Calculated properties

GeP2 (Pa-3), at 8 GPa by r2SCAN => near-Fermi-level density of states (DOS, window half-width ≈ 0.4 eV) 0.183 states/eV per atom
W4SiC3 (Fmm2) by r2SCAN => near-Fermi-level density of states (DOS, window half-width ≈ 0.4 eV) 0.231 states/eV per atom, max. Γ phonon freq. (computed cell) 607.5 cm⁻¹, mixing energy relative to WC and WSi in the P-6m2 structure 344.5 meV/atom
V4NiPd (P2/m) by SG4 => near-Fermi-level density of states (DOS, window half-width ≈ 0.4 eV) 1.060 states/eV per atom, mixing energy relative to V2Pd and V2Ni in the Fmmm structure 0.190 meV/atom
Hf4S3Se3Te2 (P3m1) by LDA => near-Fermi-level density of states (DOS, window half-width ≈ 0.4 eV) 0.228 states/eV per atom
CdPbGeO4 (Pmc21) by r²SCAN+rVV10 => near-Fermi-level density of states (DOS, window half-width ≈ 0.4 eV) 0.092 states/eV per atom
CaMgAu2Zn (F222) by WC => near-Fermi-level density of states (DOS, window half-width ≈ 0.4 eV) 0.422 states/eV per atom
SrCdCu4O6 (Pmm2), +2.4% biaxial strain in the (001) plane by AM05+U => near-Fermi-level density of states (DOS, window half-width ≈ 0.4 eV) 0.302 states/eV per atom
Ba4In3Ga3Si2 (Imm2) by HSE06 => near-Fermi-level density of states (DOS, window half-width ≈ 0.4 eV) 0.401 states/eV per atom
MgScCu3Ag (R3m) by r²SCAN-L => near-Fermi-level density of states (DOS, window half-width ≈ 0.4 eV) 0.516 states/eV per atom, mixing energy relative to MgScCu4 and MgScAg4 in the F-43m structure 33.99 meV/atom
Mg6NbV2Pb3 (C2/m) by vdW-DF-C09 => near-Fermi-level density of states (DOS, window half-width ≈ 0.4 eV) 0.703 states/eV per atom, spin polarization P close to the Fermi level 30.70 %, largest on-site spin moment 2.487 Bohr magnetons
Nb5V3Au4 (P1) by OFR2 => near-Fermi-level density of states (DOS, window half-width ≈ 0.4 eV) 0.949 states/eV per atom
PdCl3F (Cm) by PBEsol => near-Fermi-level density of states (DOS, window half-width ≈ 0.4 eV) 0.600 states/eV per atom, max. Γ phonon freq. (computed cell) 584.4 cm⁻¹, mixing energy relative to PdF4 and PdCl4 in the I41md structure 4.217 meV/atom
MoWNb2S4Se4 (Pmm2) by rVV10 => near-Fermi-level density of states (DOS, window half-width ≈ 0.4 eV) 0.514 states/eV per atom, max. Γ phonon freq. (computed cell) 375.9 cm⁻¹
TiNb3Co4Ni2Al2 (Cm) by PBEsol => near-Fermi-level density of states (DOS, window half-width ≈ 0.4 eV) 0.904 states/eV per atom, max. Γ phonon freq. (computed cell) 411.4 cm⁻¹
NbRhCoNi3 (R3m) by r2SCAN (remark: not the ground state) => near-Fermi-level density of states (DOS, window half-width ≈ 0.4 eV) 0.901 states/eV per atom, spin polarization P close to the Fermi level -43.15 %, max. Γ phonon freq. (computed cell) 413.3 cm⁻¹, largest on-site spin moment 1.740 Bohr magnetons, mixing energy relative to NbRhNi4 and NbRhCo4 in the F-43m structure 16.08 meV/atom
Pd4Te3Se5 (P3m1) by PBEsol => near-Fermi-level density of states (DOS, window half-width ≈ 0.4 eV) 0.425 states/eV per atom, Voigt–Reuss–Hill shear modulus 30.41 GPa, modulus of elasticity (Hill average) 80.41 GPa, max. Γ phonon freq. (computed cell) 211.5 cm⁻¹, mixing energy relative to PdTe2 and PdSe2 in the P-3m1 structure 0.979 meV/atom, νH 0.322